First-principles data

| compound | case | theory | remark | log10 of the forward rate constant in s⁻¹ (200 °C) | log10 of the forward rate constant in s⁻¹ (300 °C) | log10 of the forward rate constant in s⁻¹ (400 °C) | log10 of the backward rate constant in s⁻¹ (300 °C, per site at unit coverages) |
|---|---|---|---|---|---|---|---|
| the reaction Al(dmap)(CH3)* → Al(dmap)* + CH3* on Cu(111) | dmap: 1-dimethylamino-2-propoxide | harmonic transition-state theory on optB88-vdW//rev-vdW-DF2 | the same calculation in rev-vdW-DF2 missed its lab check on barriers | 4.8 | 6.2 | 7.2 | 10.8 |